Simulation summary

compound & space group & system & method & remark & result \\
\hline
Mo2 Nb1 Pt1 & P4_2/mmc & neutral vacancy on the Mo sublattice (V_{Mo}), 32-atom cell & r²SCAN & - & mean radial displacement of the defect's first coordination shell (positive outward) -0.040 angstrom; maximum displacement of a host atom from its unrelaxed position 0.129 angstrom \\
Ag1 Br2 Cl2 Li1 Tl2 & Pmm2 & - & PBEsol & - & calculated band-gap energy 1.6 eV \\
Li2CaAg2As2 & R-3m & (10-11) surface, 11.2 Å film & PBEsol & - & electron affinity χ 3.4 eV \\
MgCN2 (magnesium cyanamide) & R-3m & - & LAK & - & calculated widest DOS gap near the Fermi level EF 4.409 eV; calculated occupied-unoccupied gap 4.409 eV \\
Co3 Sc4 Zn1 & P4/mmm & Ag atom occupying a Zn lattice site (Ag_{Zn}), 1 in 4 & r²SCAN+rVV10 & doubtful: it includes the strain energy of another functional's geometry & ΔE_sub 0.2 eV \\
Mo3 Nb1 S2 Se6 & P3m1 & neutral vacancy on the Mo sublattice (V_{Mo}) (site 3 of 3), 36-atom cell & rev-vdW-DF2 & - & electronic DOS in a window of about ±0.4 eV centered on the Fermi energy 0.446 states/eV per atom \\
Al1 Sr6 Zn5 & Cmmm & (010) surface plane, 16.2 Å film & OFR2 & - & electron work function 2.8 eV \\
Al1 In1 S4 Sc8 Se2 & C2/m & - & HSE06 & - & electronic DOS in a window of about ±0.4 eV centered on the Fermi energy 0.344 states/eV per atom; mixing enthalpy with respect to P2/m Sc4InSeS2 and P2/m Sc4AlSeS2 2.455 meV/atom \\
Cd3 In1 Ir2 Sr4 & Cm & - & r²SCAN & - & electronic DOS in a window of about ±0.4 eV centered on the Fermi energy 0.561 states/eV per atom; mixing enthalpy with respect to C2/m Sr2IrCd2 and C2/m Sr2IrIn2 -3.343 meV/atom \\
Cs2 Ni3 S4 & Fmmm & (110) surface plane, 10.1 Å film & r²SCAN+rVV10 & - & VBM depth below vacuum 3.6 eV \\
La1 Mg1 Sn1 & P-62m & Zr atom occupying a La lattice site (Zr_{La}), 1 in 9 & LDA & - & electronic DOS in a window of about ±0.4 eV centered on the Fermi energy 0.747 states/eV per atom \\
SrZnO2 (strontium zinc oxide) & R-3m & - & PBEsol & - & hole effective mass (harmonic mean over directions) 1.326 m₀; isotropic shear modulus μ (Hill approximation) 11.28 GPa; aggregate Young's modulus Y (VRH) 32.06 GPa; C11 85.94 GPa; C12 37.53 GPa \\